{"formula": "GaAs (F-43m) with Y on 6.25% of the Ga sites (1.4×10²¹ cm⁻³)", "case": "periodic array of neutral dopants, at the undoped r2SCAN lattice", "xc": "r2SCAN meta-GGA", "remark": "not checked against measurements", "theoretical band gap change due to dopant-induced lattice strain alone [eV]": -0.240}
{"formula": "GaSb:C (F-43m, N_C = 2.7×10²⁰ cm⁻³, 1.56% of Ga sites)", "case": "periodically repeated neutral impurities, r2SCAN+rVV10 lattice of the pure host", "xc": "r2SCAN meta-GGA", "remark": "not checked against measurements", "theoretical band gap change due to dopant-induced lattice strain alone [eV]": 0.047}